Relaxed structures from a DFT study of interstitial H at the Te core of the 30° Shockley partial in CdTe (F-43m)

They can include metastable forms and reference structures, such as a clean host or a free molecule. Learned potentials proposed many of the starting structures, and made any amorphous part.

The defect in the dipole's cell (Cd288HTe288), relaxed in r2SCAN:
577
Lattice="24.8616 -22.7179 1.0841 23.4425 22.7179 -1.3517 0 0 18.5481" pbc="T T T"
Cd 33.182 11.865 -0.679
Te 14.408 10.85 -0.648
Te 30.522 10.885 -0.56
Te 19.836 7.081 -0.47
Te 27.893 7.085 -0.453
Cd 30.549 8.058 -0.533
Te 22.487 10.857 -0.484
Cd 17.095 11.78 -0.541
Cd 25.163 11.808 -0.491
Te 17.122 14.636 -0.546
Te 25.173 14.647 -0.471
Cd 19.814 15.566 -0.473
Cd 27.849 15.614 -0.52
Cd 27.967 4.253 -0.353
Cd 22.515 8.016 -0.438
Te 19.877 18.415 -0.396
Te 27.892 18.45 -0.438
Cd 22.57 19.378 -0.381
Te 30.874 -0.514 -0.125
Cd 17.532 0.485 -0.093
Cd 25.517 0.466 -0.132
Cd 33.486 0.512 -0.125
Te 28.42 -4.27 0.071
Te 20.353 -4.249 0.116
Cd 31.101 -3.354 0.114
Cd 23.019 -3.31 0.057
Te 33.911 -8.041 0.248
Te 36.615 -4.211 0.209
Cd 36.596 -7.092 0.331
Cd 15.004 -3.329 0.255
Cd 12.394 -7.055 0.563
Te 12.347 -4.234 0.628
Cd 39.325 -3.383 0.605
Te 9.731 -8.034 0.712
Cd 7.132 -3.305 0.825
Te 47.586 -0.495 0.848
Te 39.588 -0.505 0.897
Cd 44.938 0.473 0.908
Te 7.287 -0.462 0.969
Cd 4.633 0.501 1.051
Te 4.892 3.331 1.327
Cd 39.955 4.375 1.314
Cd 7.599 4.274 1.371
Te 39.935 7.178 1.389
Te 7.659 7.119 1.465
Cd 37.228 0.758 1.558
Te 37.254 3.514 1.632
Cd 10.365 8.012 1.609
Cd 34.542 8.129 1.619
Te 34.535 10.942 1.63
Te 13.147 3.25 1.7
Cd 13.069 11.806 1.663
Cd 15.821 4.216 1.846
Te 15.778 7.068 1.765
Te 31.905 7.115 1.782
Cd 18.463 8 1.839
Te 18.45 10.85 1.783
Te 26.508 10.865 1.827
Cd 21.133 11.787 1.831
Cd 29.176 11.829 1.763
Te 21.155 14.633 1.845
Te 29.175 14.66 1.792
Cd 31.941 4.293 1.868
Te 23.87 7.081 1.887
Cd 26.539 8.03 1.864
Cd 23.837 15.587 1.851
Te 23.893 18.429 1.931
Cd 26.574 19.407 1.889
Te 21.286 3.304 1.967
Te 29.315 3.288 1.972
Cd 23.954 4.243 1.986
Te 18.857 -0.471 2.239
Te 26.87 -0.495 2.195
Te 34.868 -0.505 2.204
Cd 13.567 0.438 2.158
Cd 21.51 0.474 2.182
Cd 29.522 0.462 2.179
Cd 24.405 -18.444 2.44
Te 24.377 -4.257 2.38
Te 32.491 -4.272 2.447
Cd 19.001 -3.302 2.43
Cd 27.05 -3.33 2.378
Te 21.72 -19.416 2.507
Te 24.476 -15.607 2.526
Cd 27.163 -14.659 2.508
Te 27.179 -11.818 2.528
Te 21.781 -8.025 2.531
Te 29.851 -8.044 2.502
Cd 24.457 -7.092 2.483
Cd 35.182 -3.374 2.493
Cd 19.178 -14.613 2.612
Te 19.147 -11.793 2.649
Te 35.245 -11.848 2.648
Cd 21.826 -10.855 2.562
Cd 29.868 -10.893 2.552
Cd 16.415 -7.082 2.649
Cd 32.539 -7.132 2.561
Te 16.349 -4.261 2.575
Te 37.943 -8.044 2.667
Cd 13.769 -10.84 2.816
Te 13.744 -8.022 2.857
Cd 40.641 -7.148 2.855
Te 40.695 -4.284 2.923
Cd 8.403 -7.089 3.043
Cd 43.407 -3.363 3.008
Cd 11.088 -3.271 3.019
Te 8.425 -4.265 3.136
Te 43.59 -0.514 3.214
Cd 40.977 0.515 3.219
Cd 8.556 0.561 3.305
Te 3.286 -0.469 3.364
Te 11.161 -0.472 3.353
Cd 0.631 0.483 3.433
Te 41.189 3.318 3.616
Te 8.952 3.358 3.699
Cd 38.593 8.111 3.717
Te 11.704 7.065 3.941
Te 35.906 7.212 3.927
Cd 11.707 4.21 3.951
Cd 35.858 4.415 3.963
Te 14.408 10.84 3.992
Cd 33.179 11.862 3.958
Cd 14.403 7.974 4.079
Cd 30.547 8.056 4.103
Te 30.52 10.882 4.076
Cd 17.093 11.773 4.099
Cd 25.157 11.803 4.146
Te 17.121 14.63 4.092
Cd 27.842 15.608 4.118
Te 17.23 3.296 4.189
Te 33.288 3.317 4.194
Te 19.826 7.078 4.17
Te 27.892 7.083 4.183
Cd 22.505 8.012 4.2
Te 22.48 10.853 4.153
Te 25.167 14.642 4.167
Cd 19.812 15.562 4.164
Te 19.873 18.412 4.242
Te 27.88 18.442 4.198
Te 25.313 3.294 4.314
Cd 19.905 4.238 4.271
Cd 27.967 4.252 4.284
Cd 22.565 19.377 4.254
Te 22.866 -0.481 4.507
Te 30.873 -0.515 4.512
Cd 25.522 0.465 4.502
Cd 33.485 0.511 4.51
Te 14.913 -0.487 4.555
Cd 17.545 0.489 4.58
Cd 28.417 -18.446 4.737
Te 20.356 -4.254 4.746
Te 28.418 -4.271 4.707
Cd 23.02 -3.312 4.692
Te 25.721 -19.402 4.753
Cd 20.431 -18.431 4.834
Te 28.495 -15.604 4.825
Cd 23.156 -14.648 4.849
Cd 25.837 -10.876 4.846
Te 25.806 -8.037 4.805
Cd 20.431 -7.082 4.849
Cd 28.488 -7.115 4.814
Te 36.616 -4.211 4.847
Cd 31.098 -3.355 4.751
Te 20.474 -15.602 4.923
Cd 31.191 -14.672 4.878
Te 23.155 -11.814 4.878
Te 31.214 -11.822 4.88
Te 33.912 -8.047 4.892
Cd 15.018 -3.286 4.908
Cd 17.803 -10.853 4.974
Cd 33.911 -10.912 4.971
Te 17.764 -8.032 4.957
Cd 36.594 -7.092 4.971
Te 15.127 -11.793 5.111
Cd 12.411 -7.108 5.205
Cd 39.326 -3.384 5.243
Te 12.393 -4.297 5.292
Te 9.732 -8.039 5.352
Cd 7.114 -3.297 5.467
Te 39.591 -0.506 5.531
Te 47.583 -0.495 5.471
Cd 44.936 0.474 5.541
Te 7.23 -0.462 5.599
Cd 4.592 0.504 5.709
Cd 12.485 0.311 5.865
Te 4.883 3.33 5.973
Cd 7.603 4.25 6.035
Cd 39.956 4.373 5.95
Te 39.933 7.176 6.024
Te 7.664 7.098 6.117
Cd 37.23 0.754 6.19
Te 13.039 3.162 6.239
Te 37.255 3.51 6.267
Cd 10.38 7.966 6.287
Cd 34.539 8.119 6.256
Te 34.533 10.929 6.264
Cd 13.062 11.797 6.299
Te 15.741 6.975 6.399
Te 31.902 7.108 6.418
Te 18.432 10.814 6.42
Cd 29.169 11.818 6.4
Te 29.165 14.647 6.428
Cd 15.75 4.088 6.479
Cd 31.94 4.287 6.506
Te 23.866 7.076 6.521
Cd 18.414 7.955 6.478
Cd 26.535 8.024 6.5
Te 26.5 10.858 6.462
Cd 21.112 11.765 6.469
Te 21.142 14.615 6.482
Cd 23.822 15.575 6.487
Cd 26.558 19.393 6.526
Te 21.282 3.3 6.6
Te 29.314 3.285 6.609
Cd 23.948 4.24 6.622
Te 23.877 18.418 6.568
Te 26.87 -0.497 6.832
Te 34.869 -0.506 6.84
Cd 21.526 0.472 6.819
Cd 29.521 0.459 6.817
Te 18.884 -0.48 6.886
Te 24.375 -4.258 7.017
Cd 27.049 -3.331 7.014
Te 21.718 -19.416 7.145
Cd 24.403 -18.443 7.077
Cd 27.161 -14.661 7.145
Te 29.848 -8.044 7.141
Cd 24.454 -7.093 7.12
Te 32.49 -4.272 7.085
Cd 35.181 -3.374 7.131
Cd 18.996 -3.31 7.058
Te 24.473 -15.607 7.163
Cd 19.177 -14.614 7.249
Te 27.176 -11.819 7.166
Cd 21.823 -10.854 7.198
Cd 29.865 -10.893 7.196
Te 21.778 -8.025 7.168
Cd 32.536 -7.132 7.2
Te 16.354 -4.27 7.219
Te 35.247 -11.883 7.298
Te 19.145 -11.795 7.286
Te 37.94 -8.053 7.304
Cd 16.421 -7.081 7.279
Cd 13.779 -10.889 7.447
Te 13.77 -8.078 7.484
Cd 40.637 -7.154 7.492
Te 40.692 -4.289 7.56
Cd 43.403 -3.364 7.645
Cd 11.056 -3.261 7.602
Cd 8.393 -7.103 7.682
Te 8.403 -4.285 7.769
Te 43.588 -0.514 7.849
Cd 8.624 0.412 7.917
Cd 40.975 0.515 7.856
Te 3.241 -0.482 8.002
Cd 0.596 0.485 8.071
Te 11.205 -0.54 8.157
Te 8.933 3.258 8.344
Te 41.186 3.319 8.255
Cd 38.594 8.098 8.358
Cd 11.693 4.03 8.57
Cd 35.86 4.408 8.599
Te 11.715 6.936 8.592
Te 35.905 7.205 8.563
Te 14.399 10.813 8.623
Cd 33.173 11.843 8.592
Cd 14.382 7.944 8.695
Cd 30.544 8.045 8.74
Te 30.513 10.87 8.712
Cd 17.082 11.758 8.73
Te 17.114 14.617 8.727
Te 17.204 3.233 8.819
Te 33.289 3.313 8.831
Te 19.813 7.056 8.799
Te 27.888 7.078 8.819
Cd 22.49 7.998 8.832
Te 22.471 10.841 8.788
Cd 25.147 11.793 8.781
Te 25.156 14.632 8.802
Cd 19.804 15.555 8.799
Cd 27.831 15.596 8.751
Te 27.864 18.429 8.834
Te 25.311 3.291 8.949
Cd 19.861 4.209 8.891
Cd 27.965 4.247 8.92
Te 19.866 18.406 8.878
Cd 22.557 19.373 8.893
Te 14.845 -0.544 9.032
Te 22.871 -0.484 9.149
Cd 25.526 0.462 9.142
Cd 33.487 0.507 9.148
Te 30.873 -0.515 9.15
Cd 17.443 0.377 9.202
Te 28.416 -4.27 9.344
Cd 23.017 -3.315 9.33
Te 25.714 -19.403 9.393
Cd 28.411 -18.446 9.379
Te 25.802 -8.036 9.443
Te 20.355 -4.254 9.385
Cd 31.097 -3.355 9.388
Cd 20.428 -18.431 9.471
Te 28.49 -15.604 9.464
Cd 31.19 -14.683 9.519
Cd 23.152 -14.648 9.486
Te 23.151 -11.813 9.515
Te 31.213 -11.831 9.519
Cd 25.832 -10.876 9.483
Te 33.91 -8.053 9.529
Cd 20.431 -7.081 9.489
Cd 28.484 -7.114 9.452
Te 36.614 -4.215 9.484
Te 20.47 -15.602 9.561
Cd 17.802 -10.856 9.612
Cd 33.91 -10.918 9.605
Te 17.765 -8.035 9.595
Cd 36.593 -7.097 9.607
Cd 15.047 -3.256 9.578
Te 15.13 -11.808 9.757
Cd 12.42 -7.177 9.816
Te 12.43 -4.382 9.834
Cd 39.323 -3.385 9.879
Te 9.725 -8.06 9.986
Cd 7.097 -3.307 10.098
Te 47.57 -0.499 10.116
Te 7.168 -0.473 10.218
Te 39.589 -0.506 10.169
Cd 44.925 0.473 10.18
Cd 4.541 0.505 10.336
Te 4.881 3.325 10.614
Cd 39.955 4.375 10.591
Cd 7.613 4.222 10.659
Te 39.93 7.178 10.672
Cd 37.229 0.754 10.832
Te 7.666 7.073 10.752
Te 37.254 3.511 10.907
Cd 10.386 7.942 10.89
Cd 34.538 8.112 10.892
Te 34.531 10.922 10.901
Cd 13.062 11.786 10.928
Te 13.142 3.184 10.951
Te 15.767 7.041 11.032
Cd 29.163 11.805 11.036
Cd 15.811 4.185 11.098
Cd 31.94 4.283 11.143
Te 31.9 7.104 11.055
Cd 18.449 7.983 11.111
Cd 26.53 8.018 11.135
Te 18.44 10.834 11.056
Te 26.494 10.852 11.098
Cd 21.123 11.775 11.105
Te 21.144 14.622 11.118
Te 29.15 14.633 11.064
Cd 23.825 15.577 11.125
Te 21.275 3.3 11.223
Te 29.313 3.284 11.246
Te 23.861 7.073 11.154
Te 23.875 18.419 11.205
Cd 26.556 19.391 11.164
Cd 23.943 4.237 11.253
Cd 13.677 0.377 11.365
Te 18.885 -0.49 11.505
Te 26.87 -0.496 11.473
Te 34.869 -0.507 11.479
Cd 21.526 0.477 11.455
Cd 29.522 0.459 11.455
Cd 24.397 -18.442 11.715
Te 24.375 -4.258 11.656
Te 32.489 -4.273 11.721
Cd 19.018 -3.312 11.711
Cd 27.048 -3.331 11.652
Te 21.713 -19.417 11.782
Te 24.47 -15.606 11.8
Cd 27.157 -14.659 11.783
Te 27.174 -11.817 11.802
Cd 21.82 -10.855 11.837
Cd 29.863 -10.894 11.83
Te 21.777 -8.026 11.809
Te 29.847 -8.045 11.777
Cd 24.452 -7.093 11.759
Cd 32.535 -7.134 11.835
Cd 35.18 -3.376 11.767
Cd 19.174 -14.613 11.888
Te 35.249 -11.904 11.925
Te 19.141 -11.793 11.928
Te 37.939 -8.061 11.938
Cd 16.42 -7.109 11.923
Te 16.376 -4.291 11.859
Cd 13.779 -10.903 12.092
Te 13.768 -8.092 12.126
Cd 40.635 -7.157 12.126
Cd 11.081 -3.522 12.148
Te 11.067 -0.663 12.135
Te 40.69 -4.291 12.196
Cd 8.377 -7.133 12.314
Cd 43.402 -3.366 12.283
Te 8.373 -4.313 12.402
Te 43.587 -0.516 12.492
Cd 40.973 0.513 12.497
Te 3.229 -0.484 12.647
Cd 8.456 0.483 12.554
Cd 0.587 0.486 12.713
Te 41.185 3.317 12.894
Te 8.985 3.264 12.98
Cd 38.591 8.111 13.005
Cd 11.75 4.094 13.231
Cd 35.859 4.412 13.239
Te 11.719 6.976 13.232
Te 35.905 7.209 13.203
Cd 33.176 11.847 13.228
Cd 14.394 7.965 13.337
Te 14.402 10.831 13.262
Te 30.516 10.872 13.349
Te 19.83 7.073 13.439
Cd 30.545 8.046 13.377
Te 22.481 10.851 13.426
Cd 17.088 11.769 13.368
Cd 25.156 11.801 13.419
Te 17.117 14.627 13.364
Te 25.163 14.639 13.439
Cd 19.809 15.56 13.438
Cd 27.837 15.606 13.389
Te 17.231 3.29 13.456
Te 33.289 3.315 13.47
Cd 19.905 4.229 13.532
Te 27.888 7.079 13.455
Cd 22.507 8.009 13.47
Te 19.871 18.411 13.516
Te 27.881 18.44 13.468
Cd 22.563 19.375 13.533
Te 25.308 3.292 13.582
Cd 27.963 4.248 13.556
H 11.22 -0.629 13.845
Te 14.89 -0.498 13.831
Te 22.866 -0.482 13.788
Te 30.874 -0.513 13.788
Cd 17.528 0.468 13.796
Cd 25.522 0.464 13.781
Cd 33.487 0.509 13.787
Te 25.712 -19.402 14.028
Cd 28.409 -18.443 14.015
Te 20.361 -4.257 14.037
Te 28.417 -4.269 13.981
Cd 31.097 -3.353 14.024
Cd 23.024 -3.313 13.971
Cd 20.426 -18.431 14.109
Te 28.49 -15.602 14.099
Cd 31.192 -14.685 14.147
Cd 23.151 -14.648 14.124
Te 31.215 -11.834 14.15
Cd 25.832 -10.875 14.12
Te 25.803 -8.036 14.08
Cd 20.431 -7.085 14.131
Cd 28.484 -7.112 14.087
Te 36.614 -4.217 14.119
Cd 15.008 -3.315 14.146
Te 20.47 -15.602 14.199
Te 23.151 -11.813 14.152
Cd 33.913 -10.925 14.229
Te 33.912 -8.058 14.16
Te 17.763 -8.035 14.246
Cd 36.593 -7.099 14.24
Cd 17.8 -10.856 14.256
Te 15.123 -11.793 14.415
Cd 12.424 -7.158 14.446
Te 12.398 -4.353 14.494
Cd 39.322 -3.386 14.515
Te 9.732 -8.056 14.618
Cd 7.113 -3.281 14.742
Te 39.586 -0.507 14.809
Te 47.578 -0.498 14.766
Cd 44.931 0.471 14.821
Te 7.212 -0.452 14.912
Cd 4.574 0.495 14.956
Te 4.889 3.324 15.241
Cd 39.954 4.376 15.228
Cd 7.617 4.222 15.283
Te 39.932 7.179 15.309
Te 7.668 7.076 15.381
Cd 37.229 0.757 15.476
Te 37.254 3.513 15.546
Cd 10.379 7.965 15.532
Cd 34.54 8.126 15.53
Te 34.533 10.938 15.541
Te 13.175 3.268 15.616
Cd 13.063 11.799 15.567
Te 15.784 7.073 15.674
Te 31.903 7.112 15.694
Cd 18.468 8.004 15.749
Te 18.451 10.853 15.694
Te 26.501 10.857 15.736
Cd 21.135 11.788 15.743
Cd 29.169 11.813 15.673
Te 29.159 14.642 15.7
Cd 15.857 4.224 15.755
Cd 31.94 4.29 15.78
Te 23.869 7.077 15.794
Cd 26.538 8.023 15.774
Te 21.154 14.633 15.756
Cd 23.836 15.586 15.763
Te 23.893 18.427 15.843
Cd 26.575 19.402 15.799
Te 21.284 3.304 15.87
Te 29.313 3.288 15.882
Cd 23.953 4.24 15.893
Te 18.862 -0.472 16.137
Te 26.87 -0.495 16.11
Te 34.868 -0.507 16.117
Cd 13.543 0.482 16.133
Cd 21.516 0.476 16.091
Cd 29.521 0.462 16.092
Te 24.379 -4.257 16.296
Cd 19.002 -3.301 16.343
Cd 27.052 -3.329 16.291
Te 11.01 -0.626 16.322
Te 21.714 -19.417 16.419
Cd 24.398 -18.443 16.352
Te 24.471 -15.607 16.436
Cd 27.157 -14.658 16.418
Te 27.175 -11.817 16.437
Te 21.781 -8.026 16.449
Te 29.849 -8.042 16.41
Cd 24.456 -7.092 16.397
Te 32.49 -4.271 16.355
Cd 35.182 -3.375 16.403
Cd 19.176 -14.614 16.527
Cd 21.824 -10.856 16.476
Cd 29.863 -10.89 16.459
Cd 32.537 -7.131 16.464
Te 16.347 -4.26 16.477
Te 35.248 -11.885 16.561
Te 19.146 -11.794 16.567
Te 37.94 -8.05 16.575
Cd 16.408 -7.084 16.559
Cd 13.77 -10.849 16.741
Te 13.743 -8.032 16.79
Cd 40.638 -7.15 16.764
Te 40.692 -4.286 16.833
Cd 11.061 -3.34 16.829
Cd 8.386 -7.122 16.945
Cd 43.405 -3.364 16.92
Te 8.394 -4.304 17.035
Te 43.589 -0.515 17.13
Cd 40.975 0.513 17.133
Te 3.272 -0.474 17.29
Cd 8.669 0.528 17.255
Cd 0.621 0.483 17.355
Te 41.188 3.317 17.529
Te 8.991 3.332 17.626
Cd 38.591 8.12 17.637
Te 35.906 7.215 17.839
Cd 11.747 4.145 17.89
Cd 35.858 4.418 17.876
Te 11.723 7.021 17.871
Cd 14.403 7.987 17.981
Te 17.241 3.303 18.11
Te 33.289 3.318 18.106
Te 25.312 3.295 18.224
Cd 19.916 4.239 18.179
Te 14.898 -0.51 18.44
Te 22.859 -0.479 18.423
Cd 28.415 -18.445 18.642
Te 25.719 -19.402 18.662
Cd 20.429 -18.433 18.746
Te 28.49 -15.603 18.733
Te 25.808 -8.036 18.717
Cd 28.489 -7.113 18.725
Te 20.474 -15.603 18.836
Cd 31.186 -14.672 18.768
Cd 23.156 -14.649 18.762
Te 23.156 -11.815 18.79
Te 31.213 -11.823 18.781
Cd 25.837 -10.875 18.757
Cd 20.429 -7.079 18.764
Cd 33.908 -10.903 18.861
Cd 17.802 -10.846 18.889
Te 17.76 -8.024 18.873
Te 15.124 -11.783 19.043
